Computed values

crystal	symmetry	system	theory	result	experiment
scheelite-type BaWO4	I41/a	-	r2SCAN meta-GGA	formation energy -2.88 eV per atom	formation enthalpy -402 kcal/mol (298 K)
Ga2IrLi2Ni2Ru	P-4m2	superlattice with 1/1 periodicity	HSE06 hybrid DFT	density of states within about 0.4 eV of the Fermi level 0.329 states/eV per atom	-